According to PET-OMat-S (machine-learned potential), Fe₆Co [C2/m, monoclinic] has a Voigt–Reuss–Hill shear modulus of 84.05 GPa and a Young's modulus E in the Hill approximation of 210.8 GPa. According to DFT-PBEsol, K₂Sb₂TiS₆ [P-3, trigonal] has a Voigt–Reuss–Hill shear modulus of 18.64 GPa, a Young's modulus E in the Hill approximation of 47.53 GPa, a C11 of 79.92 GPa, a C12 of 26.98 GPa and a C13 of 15.65 GPa.